First-principles data

compound	space group	system	functional	remark	result
Li2Rh3	R-3m, No. 166	using the Rh3Ni2 cell parameters	DFT (r2SCAN)	-	nearest-neighbor distance averaged over all atoms 2.526 Å; average Li-site bond length (12 nearest neighbors) 2.623 Å
N5Nb2Ti3	P-6m2, No. 187	using the Nb2Mo3N5 cell parameters	DFT (r2SCAN)	-	nearest-neighbor distance averaged over all atoms 2.192 Å; average Ti-site bond length (6 nearest neighbors) 2.187 Å
C4Ta3	Immm, No. 71	using the Ta3B4 cell parameters	DFT (r2SCAN)	doubtful: a control may not isolate what it is meant to, or may not be quite as described	nearest-neighbor distance averaged over all atoms 1.931 Å; first-shell ⟨d⟩ at the C site 2.083 Å
2H-WS2	P63/mmc	+1.2% shear strain between [1-100] and [0001]	HSE06+D3	-	nearest-neighbor distance averaged over all atoms 2.391 Å; minimum first-shell distance around W 2.391 Å; distance from W to its farthest first-shell neighbor 2.392 Å
BaIn3Mg	I-4m2, No. 119	+1.5% axial strain along [100] at fixed cross-section	DFT (r2SCAN)	-	nearest-neighbor distance averaged over all atoms 3.088 Å; minimum first-shell distance around In 2.884 Å; distance from In to its farthest first-shell neighbor 2.990 Å
AlAs4Ga5N2	Cm, No. 8	+3% axial strain along [001] at fixed cross-section	DFT (r2SCAN)	-	nearest-neighbor distance averaged over all atoms 2.185 Å; minimum first-shell distance around As 2.387 Å; distance from As to its farthest first-shell neighbor 2.605 Å
S2Sb4Se3Te	Pm, No. 6	using the In4S2Se3Te cell parameters	rev-vdW-DF2	-	nearest-neighbor distance averaged over all atoms 2.792 Å; first-shell ⟨d⟩ at the Sb site 2.849 Å
Al6TeSe2S3	P3m1	on the lattice of Ga6TeSe2S3	HSE06+D3	-	nearest-neighbor distance averaged over all atoms 2.418 Å; average Al-site bond length (4 nearest neighbors) 2.456 Å
Co2GeSiSr	I4mm, No. 107	using the SrRh2SiGe cell parameters	DFT-PBEsol	-	nearest-neighbor distance averaged over all atoms 2.501 Å; average Co-site bond length (4 nearest neighbors) 2.319 Å
ScCr5	C2/m	on the lattice of ScMo5	DFT (r2SCAN)	doubtful	nearest-neighbor distance averaged over all atoms 2.661 Å; first-shell ⟨d⟩ at the Cr site 2.921 Å
Nb2MnIn	P4/mmm	-1.5% biaxial strain in the (001) plane, other dimensions held	DFT (r2SCAN)	-	nearest-neighbor distance averaged over all atoms 2.669 Å; minimum first-shell distance around In 2.911 Å; distance from In to its farthest first-shell neighbor 3.103 Å
cadmium sulphide	P3m1, No. 156	using the HgS cell parameters	DFT (r2SCAN)	-	nearest-neighbor distance averaged over all atoms 2.567 Å; average Cd-site bond length (4 nearest neighbors) 2.567 Å
GePt2Ru2Si3	Pm, No. 6	using the Pt2Ni2GeSi3 cell parameters	DFT (r2SCAN)	-	nearest-neighbor distance averaged over all atoms 2.382 Å; average Ru-site bond length (10 nearest neighbors) 2.584 Å
As2MnO6	P-31m, No. 162	↑↑↓ spin order	DFT-PBEsol	-	nearest-neighbor distance averaged over all atoms 1.891 Å
AlFe7	I4/mmm, No. 139	(001) in-plane biaxial strain of +3.6%, no out-of-plane cell relaxation	DFT-PBEsol	-	nearest-neighbor distance averaged over all atoms 2.467 Å; minimum first-shell distance around Fe 2.450 Å; distance from Fe to its farthest first-shell neighbor 2.932 Å
FePb	P6/mmm, No. 191	↑↑↓ spin order	DFT-PBEsol	-	nearest-neighbor distance averaged over all atoms 2.716 Å
hafnium nitride iodide	P4/nmm, No. 129	using the UNI cell parameters	rev-vdW-DF2	-	nearest-neighbor distance averaged over all atoms 2.564 Å; average Hf-site bond length (4 nearest neighbors) 2.142 Å
CoNi4Sr	P-6m2, No. 187	using the SrPtNi4 cell parameters	DFT (r2SCAN)	-	nearest-neighbor distance averaged over all atoms 2.572 Å; average Co-site bond length (6 nearest neighbors) 2.493 Å
MnP-type tungsten phosphide	-	[001]–[100] shear strain: +1.8%	DFT (r2SCAN)	-	nearest-neighbor distance averaged over all atoms 2.462 Å; minimum first-shell distance around W 2.442 Å; distance from W to its farthest first-shell neighbor 2.572 Å
Lu3OTi	P4/mmm, No. 123	using the Gd3TiO cell parameters	DFT-PBEsol	-	nearest-neighbor distance averaged over all atoms 2.568 Å; average Lu-site bond length (2 nearest neighbors) 2.374 Å
CaAu2GeS2Se2	C2	+2.4% biaxial strain in the (100) plane, other dimensions held	HSE06+D3	-	nearest-neighbor distance averaged over all atoms 2.385 Å; minimum first-shell distance around Au 2.326 Å; distance from Au to its farthest first-shell neighbor 2.442 Å
PbSe4Te2Zn5	P3m1, No. 156	using the PbCd5Se4Te2 cell parameters	DFT (r2SCAN)	-	nearest-neighbor distance averaged over all atoms 2.667 Å; average Zn-site bond length (4 nearest neighbors) 2.691 Å
Co4Pd	I4/mmm, No. 139	(100) in-plane biaxial strain of +1.5%, no out-of-plane cell relaxation	DFT-PBEsol	-	nearest-neighbor distance averaged over all atoms 2.460 Å; minimum first-shell distance around Co 2.434 Å; distance from Co to its farthest first-shell neighbor 2.661 Å
As2CsSe7V	C2, No. 5	using the CsVAs2S7 cell parameters	DFT-PBEsol	-	nearest-neighbor distance averaged over all atoms 2.486 Å; average Se-site bond length (2 nearest neighbors) 2.432 Å